## cubic BN (boron nitride) (F-43m), interstitial Ta (Ta_i)
HSE results
remark: the guest may have taken a host atom's site
distance from the Ta atom to its nearest neighbour, N (charge +5): 1.82 Å
distance from the Ta atom to its nearest neighbour, N (charge +4): 1.83 Å
distance from the Ta atom to its nearest neighbour, N (charge +1): 1.84 Å

## monoclinic GaAl7N8 (Cm), interstitial Ta (Ta_i), ordered phase of the alloy
HSE results
remark: the guest may have taken a host atom's site
distance from the Ta atom to its nearest neighbour, N (charge +4): 1.95 Å